PET-MAD-S 1.6 (machine-learned potential) run on ordered RuGe₀.₂₅Si₀.₇₅ (space group R3) finished: lowest ω_opt(Γ) (< 0 if imaginary) = 125.2 1/cm
SevenNet-0 (machine-learned potential) run on ε-FeSi (space group P213), +1.6% uniaxial strain along [111], other dimensions held finished: lowest ω_opt(Γ) (< 0 if imaginary) = 119.5 1/cm